First-principles data

compound; symmetry; theory; shear modulus G [GPa]; Young modulus [GPa]
TiTaC2; P4/mmm, no. 123; r2SCAN meta-GGA; 229; 549